Calculated properties

Calculations on cubic diamond (carbon) (-0.5% biaxial strain in the (111) plane) with PBE yield an energy relative to the unstrained cell of 1.104 meV/atom and a mean in-plane stress, positive in tension of -6.279 GPa.
With PBEsol, we obtain for GaAlP2 (P-4m2) (-1.6% biaxial strain in the (100) plane) (remark: without LO-TO splitting) a highest zone-center phonon of 450 cm⁻¹.
Calculations on MnWO5 (P4/n) with PBE+U yield a lattice constant a of 6.825 Å and a lattice constant c of 3.807 Å.
With PBE, we obtain for MoCr2Si6 (C222) a lattice constant a of 4.505 Å, a lattice constant b of 7.755 Å, a lattice constant c of 6.442 Å, a density of 5.437 g/cm³ and a mean distance to the nearest neighbour of 2.482 Å.
With SevenNet-l3i5 (machine-learned potential), we obtain for Mg2CdPAs (P3m1) (+2.4% biaxial strain in the (0001) plane) a lowest optical phonon at the zone centre (negative if imaginary) of 58.01 cm⁻¹.
Calculations on TaW2 (I4/mmm) with rSCAN yield a density of states within about 0.2 eV of the Fermi level of 0.357 states/eV per atom and a mean Fermi velocity of 8.144 10⁵ m/s.
With vdW-DF-cx, we obtain for BaSrHf2O6 (P4/mmm) (+0.8% biaxial strain in the (001) plane) a volume of 14.4 Å³ per atom.
Calculations on Pb2SnS3 (I4/mmm) (at 1 GPa) with PBEsol yield a volume of 24.5 Å³ per atom.
With PBE+U, we obtain for PrBi2O4I (P4/mmm) a largest spin moment on one atom of 1.906 μB.
Calculations on lead zirconate (Amm2) (-1% uniaxial strain along [010]) with PBEsol yield a theoretical smallest direct gap of 2.767 eV.
Calculations on a two-dimensional structure of Zr2VWSe8 (+3.6% biaxial strain in its plane) with r²SCAN (remark: not the ground state; doubtful) yield a work function of 5.49 eV.
Calculations on manganese(II) chloride (C2/m) (-3% biaxial strain in the (001) plane) with rev-vdW-DF2 yield a volume of 21.4 Å³ per atom.